[MACE-MPA-0 (machine-learned potential)] NaFeI4 (space group I-4) (remark: not the ground state; doubtful: it relaxed to a cell whose proportions differ from the given one's by over 8%): bulk modulus K = 5 GPa
[PET-OMAD-S (machine-learned potential)] Ti2MoPd (space group Fm-3m): bulk modulus K = 173 GPa
[DFT-PBEsol] Cs2AgF5 (space group P4/mmm) (remark: doubtful: it relaxed to a cell whose proportions differ from the given one's by over 8%): bulk modulus K = 19 GPa
[DFT-PBEsol] Cs3LaLu2S6 (space group Cm): bulk modulus K = 44 GPa
[PET-OMAD-S (machine-learned potential)] SnPb2SSe2 (space group P-3m1): bulk modulus K = 50 GPa
[PET-OMAD-S (machine-learned potential)] B2 LiHg: bulk modulus K = 38 GPa
[PET-MAD-S 1.6 (machine-learned potential)] TiCu2Ga (space group P4/mmm): bulk modulus K = 119 GPa
[DFT-PBEsol] SrMgAgBi (space group F-43m): bulk modulus K = 42 GPa